DFT results

crystal & system & functional & remark & result \\
\hline
amorphous Al2O3 between TiN(001) electrodes with 5.2 more O per nm² & O atom (bonded to 1 Si at 1.71 Å and 2 Al at 2.00 Å; bonded to the added Si; 3.8 Å into the amorphous Al2O3 from the electrode's outer plane) at Si on Al's site (2.2 Å into the amorphous Al2O3 from the electrode's outer plane) in a stack & r2SCAN ΔSCF & atoms' shifts narrowly missed their lab check; one small model of the interface; the stack has a lower, rebuilt form & core-level O 1s binding-energy shift (relative to the same atom without the defect) 0.66 eV \\
diffusion of Zn along the Cu(111)–TaN(0001) coincidence boundary, with N-terminated WC-type TaN & coincidence-site match of 4:3 surface cells, θ = 30°, TaN strain -0.6%, -0.6% & DFT (PBEsol) & the same calculation in r2SCAN missed its lab check; an idealized interface & segregation energy from its most stable site in bulk Cu (negative if bound) -0.04 eV \\